Computed values

With ωB97X-D3(BJ), we obtain for gaseous MoOCl⁺ (triplet, cation of: chlorooxomolybdenum) a charge on the Mo atom from Hirshfeld population analysis (HPA) of 1.19 e, a charge on the O atom from Hirshfeld population analysis (HPA) of -0.15 e, a charge on the Cl atom from Hirshfeld population analysis (HPA) of -0.04 e, a Hirshfeld Nα − Nβ for the Mo atom of 1.95, a Hirshfeld Nα − Nβ for the O atom of -0.08 and a Hirshfeld Nα − Nβ for the Cl atom of 0.14.